Simulation summary

Task: estimate the HSE result for Zr2TiC3 (space group I4/mmm).
Answer: computed energy band gap 0.0 eV

Task: estimate the HSE result for SrGeN2 (space group I-42d).
Answer: computed energy band gap 4.0 eV

Task: estimate the GGA-PBEsol result for Al2SiO (space group I-42d).
Answer: computed energy band gap 0.0 eV

Q: What does HSE12 give for ScPdGa (space group Cmcm)?
A: The computed energy band gap is 0.0 eV.